DFT results

PBEsol+D3(BJ) run on monoclinic LiPSe2 (Cc), neutral phosphorus vacancy (V_P), +2.4% biaxial epitaxial strain on (100) (ordered-phase indexing), 32-atom simulation cell finished: calculated largest energy gap near the Fermi level = 0.405 eV, calculated HOMO-LUMO energy gap ΔEHL = 0.000 eV